formula, case, functional, energy cost of deforming the surface to its adsorbed geometry [eV], E(adsorbate in adsorbed geometry) − E(relaxed free adsorbate) [eV], interaction energy between the distorted adsorbate and distorted surface [eV], nonlocal vdW term of the adsorption energy [eV], ΔZPE_ads [eV], largest harmonic wavenumber of the adsorbed species [cm⁻¹]
TiCl4 adsorbed on Ir(111)-(2×2)-O with 0.25 ML O in fcc hollows, "molecular adsorption, coverage 0.98 nm⁻²", r2SCAN+rVV10, 0.34, 1.96, -4.54, -0.77, 0.02, 484